Formula; Symmetry; Case; Method; Result
HoTiTaO6; Pna21; (310) surface; r2SCAN; surface formation energy 1.19 J/m^2
Zr3Tl4; P4/mbm; -; r2SCAN; electron group velocity at the Fermi surface 2.62 10⁵ m/s